Calculated properties

According to DFT (r2SCAN), Ga2CuAgO4 in P-6m2, no. 187 has a calculated bandgap energy of 0.64 eV.

According to DFT (r2SCAN), Hf4CN in I41md has an E_f of -1.06 eV/atom.